{"formula": "Al1 As2 Ga2 In1 N2", "sg": "Pm", "case": "+1.5% equibiaxial strain in (001)", "xc": "PBEsol", "density of states within about 0.2 eV of the Fermi energy [states/eV per atom]": 0.026, "strain energy E_s [meV/atom]": 4.633, "mean in-plane stress σ_∥ (positive = tensile) [GPa]": 2.853}